Computed values

(11-20)-oriented A-type Y2O3 surface, 3.6 Å film | PBE | electron affinity 1.76 eV [expt.: Y2O3 (Ia-3): electron affinity 1.84 eV]
HfZrSe2Te2 (P3m1), As replacing Se (AsSe) (next to 3 Hf), 1 in 8 | r2SCAN+D3(BJ) | energy of substitution 1.73 eV